First-principles data

Mg3NiAu4 [P4/mmm, no. 123] / r²SCAN / DOS at the Fermi level (SOC included) 0.40 per eV per atom
Ir3Au2In8 [Cmmm, no. 65] / r²SCAN / DOS at the Fermi level (SOC included) 0.30 per eV per atom
La2Pt4AuSi3 [P-4m2, no. 115] / r²SCAN / DOS at the Fermi level (SOC included) 0.45 per eV per atom
Sc3TaRu4 [I4/mmm] / r²SCAN / DOS at the Fermi level (SOC included) 0.43 per eV per atom / SOC-corrected cohesive energy 6.15 eV atom⁻¹
SrPdAuZn [R3m, no. 160] / r²SCAN / DOS at the Fermi level (SOC included) 0.32 per eV per atom
Hf2Co2Zn3 [C2/m] / r²SCAN / DOS at the Fermi level (SOC included) 0.51 per eV per atom / SOC-corrected cohesive energy 3.88 eV atom⁻¹
Sr2CuAu3Sb4 [P-4m2, no. 115] / r2SCAN+rVV10 / DOS at the Fermi level (SOC included) 0.29 per eV per atom
RhIrGa2 [P4/mmm, no. 123] / r²SCAN / DOS at the Fermi level (SOC included) 0.45 per eV per atom
La4RhTe2Se [P2/m, no. 10] / r2SCAN+rVV10 / DOS at the Fermi level (SOC included) 0.71 per eV per atom
SrPd4CuSb2 [R-3m, no. 166] / r²SCAN / DOS at the Fermi level (SOC included) 0.54 per eV per atom
Rh4Ir4Pt5 [I4/m, no. 87] / r²SCAN / DOS at the Fermi level (SOC included) 1.26 per eV per atom / SOC-corrected cohesive energy 5.58 eV atom⁻¹
Ta3Zn4 [I4/mmm] / r²SCAN / DOS at the Fermi level (SOC included) 0.40 per eV per atom / SOC-corrected cohesive energy 4.10 eV atom⁻¹